Calculated properties

Q: What does r2SCAN give for a neutral interstitial Li atom in BaAg2IrF8 [P2/m, no. 10] (periodic cell with 36 atoms)?
A: The largest shift of a host atom is 1.637 Å.

Task: estimate the r2SCAN result for a neutral N monovacancy in Ca2PtAuN [P4/mmm, no. 123] (periodic cell with 30 atoms).
Answer: largest shift of a host atom 0.358 Å

Task: estimate the r2SCAN result for a neutral H interstitial in Ta5MoN6 [P31m] (36-atom cell).
Answer: largest shift of a host atom 0.099 Å

Task: estimate the r2SCAN result for a neutral interstitial H atom in Cd3Zn3S2Se4 [Pm, no. 6] (periodic cell with 24 atoms).
Answer: largest shift of a host atom 0.505 Å